[r²SCAN] MoN (molybdenum nitride) (space group Pnma, no. 62), Rh impurity, element-rich limits at μ_i = μ_i(pure element) or where a vacancy formation energy reaches zero, other compounds neglected (remark: not checked against measurements; the perfect host can distort, which makes this less sure; this route is in doubt): Q_int (equilibrium, Mo-rich, from the most stable site) = 6.93 eV, Q_int (equilibrium, N-rich, from the most stable site) = 7.96 eV
[r2SCAN on HSE06 geometries] 3C-SiC, point defect Co_Si, 3C polytype, charge 0, spin 1/2, about Cs symmetry, nucleus: C with 3 Si at 1.85 to 1.86 Å and 1 Co at 1.94 Å, 1.94 Å from the atom with the most spin (remark: in a test radical the isotropic part was over 25% off the all-electron value): isotropic HFCC for ¹³C = 33.8 MHz, anisotropic ¹³C HFC A_aniso (A∥ = A_iso + 2A_aniso) = 15.0 MHz
[r2SCAN+rVV10//rev-vdW-DF2] NiCl adsorbed on Al/Ni-terminated NiAl(110) precovered with 22.4 Ni per nm², 0.94 nm² cell (remark: the same calculation in rev-vdW-DF2 missed its lab check on clean surfaces; the surface itself rearranges; may include the slab's own magnetism; the layer rearranges into a higher form than its reference, and a lower one may exist; an adsorbed state may be short-lived): formation energy (reference species: Ni(s), HCl(g), H2(g)) = -1.31 eV, E_ads − E_ads(clean surface), positive if weaker = -0.92 eV
[harmonic transition-state theory on rev-vdW-DF2] reaction AlCpI* → Al(Cp)* + I* on Al/Cu-terminated η2-CuAl(001) (axes b < c < a) (remark: this method missed its lab check on barriers; an adsorbate has partly split): log10 k_f(200 °C) in s⁻¹ = 8.3, log10 k_f(300 °C) in s⁻¹ = 8.8, log10 k_f(400 °C) in s⁻¹ = 9.1